Calculated properties

| Crystal | Space group | Case | Method | Remark | Atomic p spin population ρ_p (PAW sphere) [electrons] |
|---|---|---|---|---|---|
| α-Al2O3 | R-3c | indium at the aluminum position, charge -1, spin 1/2, about C3 symmetry, nucleus: O with 4 Al at 1.85 to 1.99 Å, 3.15 Å from the atom with the most spin, mean of 3 alike | HSE06 | this charge is never the stable one | 0.001 |
| wurtzite GaN | P63mc | Mg on Ga's site next to a vacancy of Ga, charge -1, spin 3/2, about C1 symmetry, nucleus: N with 2 Ga at 1.89 Å and 1 Mg at 2.01 Å, with the most spin | HSE06 | - | 0.534 |
| beta-N4Si3 | - | pair made of carbon at the nitrogen position and boron at the silicon position, charge -1, spin 1/2, on the N site with 3 Si at a mean 1.73 Å, about Cs symmetry, nucleus: N with 3 Si at 1.73 to 1.74 Å, 2.86 Å from the atom with the most spin, mean of 2 alike | HSE06 | - | 0.034 |
| α-quartz O2Si | - | pair made of a hydrogen interstitial and an oxygen vacancy, charge 0, spin 1/2, about C1 symmetry, nucleus: O with 2 Si at 1.61 to 1.62 Å, 1.62 Å from the atom with the most spin | HSE06 | this charge is never the stable one | 0.056 |